Computed values

At the DFT (PBEsol) level, InNi<sub>6</sub>Sn [No. 187] shows a density of states within about 0.4 eV of the Fermi energy of 1.109 states/eV per atom. According to SOGGA, Br<sub>Se</sub> in famatinite-type AsCu<sub>3</sub>Se<sub>4</sub> (1 in every 16 substituted) has a density of states within about 0.4 eV of the Fermi energy of 0.421 states/eV per atom. According to DFT (r2SCAN), Sn<sub>Mg</sub> in Au<sub>6</sub>Mg<sub>2</sub>Pd [No. 12] (1 in every 8 substituted) has a density of states within about 0.4 eV of the Fermi energy of 0.279 states/eV per atom. At the hybrid DFT (HSE06) level, Rh<sub>4</sub>SiSnZn<sub>2</sub> [No. 123] shows a density of states within about 0.4 eV of the Fermi energy of 0.254 states/eV per atom. At the hybrid DFT (HSE06) level, MgScAu4Zn2 [R-3m] shows a density of states within about 0.4 eV of the Fermi energy of 0.267 states/eV per atom. At the vdW-DF3-opt2 level, SnTe<sub>2</sub> [No. 205] (remark: doubtful) shows a density of states within about 0.4 eV of the Fermi energy of 0.581 states/eV per atom. According to DFT (PBEsol), Mo<sub>3</sub>Nb<sub>12</sub>W [No. 139] has a density of states within about 0.4 eV of the Fermi energy of 1.090 states/eV per atom and a Nb<sub>3</sub>Mo–Nb<sub>3</sub>W mixing energy (P4/mmm endmembers as reference) of -0.303 meV per atom. At the DFT (r2SCAN) level, Ni<sub>12</sub>Si<sub>7</sub>Zr<sub>2</sub> [No. 147] shows a density of states within about 0.4 eV of the Fermi energy of 0.502 states/eV per atom. At the HSE12s+SOC level, BMoW [No. 127] shows a density of states within about 0.4 eV of the Fermi energy of 0.441 states/eV per atom. At the mBEEF level, Mg substituting for Ca (next to 8 Au, 4 Bi and 2 Ca) in Ca2Au3Bi [P6/mmm] (12.5% Mg) (remark: doubtful) shows a density of states within about 0.4 eV of the Fermi energy of 0.337 states/eV per atom. According to DFT (r2SCAN), Zr<sub>Ti</sub> in C<sub>2</sub>Ge<sub>2</sub>Nb<sub>3</sub>Ti [No. 156] (1 in every 4 substituted) has a density of states within about 0.4 eV of the Fermi energy of 0.441 states/eV per atom. According to HSE06+D3(BJ), S<sub>7</sub>TeVW<sub>3</sub> [No. 156] has a density of states within about 0.4 eV of the Fermi energy of 0.065 states/eV per atom, a spin polarization near E<sub>F</sub> of 16.89 % and a maximum local spin moment of 1.115 μB. According to DFT (r2SCAN), N<sub>C</sub> (next to 6 Hf) in Al<sub>2</sub>C<sub>3</sub>Hf<sub>2</sub>Ti<sub>3</sub> [No. 160] (1 in every 12 substituted) has a density of states within about 0.4 eV of the Fermi energy of 0.308 states/eV per atom. At the DFT (LDA) level, Sn<sub>Ge</sub> (next to 3 Cu and 6 Sc) in CuGeSc [No. 157] (1 in every 9 substituted) shows a density of states within about 0.4 eV of the Fermi energy of 0.251 states/eV per atom. According to r2SCAN+SOC, neutral V<sub>Ag</sub> in AgCu<sub>5</sub>Ni [No. 107] (35-atom supercell) has a density of states within about 0.4 eV of the Fermi energy of 0.541 states/eV per atom. At the r2SCAN+rVV10 level, MnNi<sub>6</sub>Zn [No. 123] shows a density of states within about 0.4 eV of the Fermi energy of 0.695 states/eV per atom, a spin polarization near E<sub>F</sub> of -41.42 % and a maximum local spin moment of 3.535 μB. At the LAK level, Ni<sub>6</sub>Si<sub>4</sub>Ti [No. 187] shows a density of states within about 0.4 eV of the Fermi energy of 0.502 states/eV per atom. According to hybrid DFT (HSE06), a neutral S vacancy (site 2 of 2) in La4PtSeS2 [P2/m] (32-atom cell) has a density of states within about 0.4 eV of the Fermi energy of 0.599 states/eV per atom. According to AM05, Hf<sub>2</sub>MoPd [No. 225] has a density of states within about 0.4 eV of the Fermi energy of 0.521 states/eV per atom. According to OFR2, Ba<sub>2</sub>Ga<sub>5</sub>InSr<sub>3</sub> [No. 187] has a density of states within about 0.4 eV of the Fermi energy of 0.579 states/eV per atom. According to r2SCAN+rVV10, Cd<sub>Sb</sub> in PSbTi<sub>2</sub> [No. 194] (Cd doping level: 12.5%) has a density of states within about 0.4 eV of the Fermi energy of 0.528 states/eV per atom. According to hybrid DFT (HSE06), Ga<sub>B</sub> in B<sub>2</sub>CRh<sub>2</sub>Th [No. 139] (1 in every 10 substituted) has a density of states within about 0.4 eV of the Fermi energy of 0.154 states/eV per atom. At the DFT (PBEsol) level, neutral Au<sub>Zn</sub> (10-fold site) in Au<sub>2</sub>CaZn<sub>5</sub> [No. 71] (24-atom supercell) shows a density of states within about 0.4 eV of the Fermi energy of 0.377 states/eV per atom. At the OFR2 level, W<sub>Mo</sub> in CuMoPt<sub>2</sub> [No. 123] (1 in every 8 substituted) shows a density of states within about 0.4 eV of the Fermi energy of 0.596 states/eV per atom. According to hybrid DFT (HSE06), Zr<sub>Y</sub> (14-fold site) in BiY<sub>5</sub>Zn<sub>2</sub> [No. 140] (1 in every 20 substituted) has a density of states within about 0.4 eV of the Fermi energy of 0.645 states/eV per atom. According to DFT (LDA), Cd<sub>Ag</sub> in γ-CuTi-type AgTi (1 in every 16 substituted) has a density of states within about 0.4 eV of the Fermi energy of 0.633 states/eV per atom. At the r2SCAN+rVV10 level, neutral Ir<sub>Co</sub> in CoIrW<sub>2</sub> [No. 123] (32-atom supercell) shows a density of states within about 0.4 eV of the Fermi energy of 0.503 states/eV per atom. At the r2SCAN+SOC level, Mg<sub>Ta</sub> in L12 Rh<sub>3</sub>Ta [No. 221] (1 in every 8 substituted) shows a density of states within about 0.4 eV of the Fermi energy of 0.639 states/eV per atom. According to DFT (PBEsol), CrMnSi<sub>2</sub>Y [No. 119] has a density of states within about 0.4 eV of the Fermi energy of 0.925 states/eV per atom, a spin polarization near E<sub>F</sub> of 12.79 % and a maximum local spin moment of 1.908 μB. At the DFT (r2SCAN) level, Si<sub>Ge</sub> in Cu<sub>2</sub>GeSe<sub>3</sub> [No. 157] (1 in every 6 substituted) shows a density of states within about 0.4 eV of the Fermi energy of 0.418 states/eV per atom. At the GFN1-xTB (tight binding) level, NbS<sub>5</sub>TeW<sub>2</sub> [No. 8] shows a density of states within about 0.4 eV of the Fermi energy of 0.580 states/eV per atom. At the DFT (r2SCAN) level, Ga<sub>Co</sub> (next to 8 Fe and 4 Pt) in Co<sub>3</sub>Fe<sub>6</sub>Ni<sub>3</sub>Pt<sub>4</sub> [No. 65] (1 in every 6 substituted) shows a density of states within about 0.4 eV of the Fermi energy of 0.552 states/eV per atom, a spin polarization near E<sub>F</sub> of -56.76 %, a M<sub>tot</sub> per cell of 53.13 μB and a maximum local spin moment of 3.209 μB.